Computed values

[HSE06] WMo3Se4Te4, neutral Mo-on-Se antisite (site 3 of 4) in a sheet, 72-atom cell (remark: doubtful): calculated widest band gap in the vicinity of the Fermi level = 1.169 eV, calculated energy gap between occupied and unoccupied states = 1.169 eV
[HSEsol] RhTaO4 in P2/c: calculated widest band gap in the vicinity of the Fermi level = 2.218 eV, calculated energy gap between occupied and unoccupied states = 2.218 eV
[HSE06] Tl5HgNb2S8 in C2, dopant pair: middle: calculated widest band gap in the vicinity of the Fermi level = 1.983 eV, calculated energy gap between occupied and unoccupied states = 1.983 eV
[PBEsol] OsTlCl6 in R-3m, neutral chlorine-on-osmium antisite, 32-atom simulation cell: calculated widest band gap in the vicinity of the Fermi level = 0.421 eV, calculated energy gap between occupied and unoccupied states = 0.421 eV
[PBEsol+U+D3] Ca2Ga2O5 in Ima2, copper-on-calcium substitution, substituted fraction x = 1/8: calculated widest band gap in the vicinity of the Fermi level = 1.441 eV, calculated energy gap between occupied and unoccupied states = 1.441 eV
[r2SCAN] In3Ga2Al3N8 in Cmm2, lead-on-gallium substitution (site 2 of 2), substituted fraction x = 1/4: calculated widest band gap in the vicinity of the Fermi level = 0.902 eV, calculated energy gap between occupied and unoccupied states = 0.000 eV
[HSE06] B6As5Sb in Pm, gallium-on-boron substitution (site 6 of 6), substituted fraction x = 1/24: calculated widest band gap in the vicinity of the Fermi level = 1.473 eV, calculated energy gap between occupied and unoccupied states = 1.473 eV
[PBEsol] BaNiO2 in Cmcm: calculated widest band gap in the vicinity of the Fermi level = 0.338 eV, calculated energy gap between occupied and unoccupied states = 0.338 eV